Simulation summary

Formula	Symmetry	Case	Method	Result
Pt2CuAl	#123	substitutional indium impurity at the copper site (InCu), 1 out of 8	r²SCAN	unit cell dimension a 3.986 Å; c lattice constant 3.537 Å; avg. dopant–NN distance (12 neighbors) 2.789 Å; change in cell volume per atom 2.156 %
ScSeS	#12	(001) surface, 5.0 Å slab	r²SCAN	surface energy σ 0.3 J/m2
CsAgBr2	-	(100) surface slab, ≈10-Å-thick layer	GGA-PBEsol	electron affinity χ 3.2 eV
BaSr2Zn3O6	#5	-	GGA-PBEsol	electron effective mass m* 0.36 m_e
LaPtAl	#62	(001) surface, 7.8 Å slab	GGA-PBEsol	density of electronic states g(E) within roughly 0.2 eV on either side of the Fermi level 0.918 states/eV per atom
Cd2SSe	I212121	-	r²SCAN	unit cell dimension a 6.006 Å; length of lattice vector b 6.007 Å; c lattice constant 24.00 Å
MoRu2Co	Pmm2	-	GGA-PBEsol	density of electronic states g(E) within roughly 0.4 eV on either side of the Fermi level 0.920 states/eV per atom
MnNi4Si6	#121	-	PBEsol+DMFT	maximum long-time d-shell magnetic moment in the paramagnetic phase 3.498 μ_B; largest instantaneous d-shell moment m_inst 3.650 μ_B
IrPtNi3Al5	P4mm	(110) surface, 8.2 Å film	r²SCAN	vacuum work function 4.9 eV
InSbS	C2/m	sheet, 4 layers	rVV10	theoretical electronic band gap 0.9 eV
PtAuBi2	#166	neutral missing gold atom (VAu), supercell size: 28 atoms	MS1	density of electronic states g(E) within roughly 0.4 eV on either side of the Fermi level 0.439 states/eV per atom
Mg2AgAuIn2Te6	P1	-	HSE	average distance from Au to its 4 nearest neighbors 2.764 Å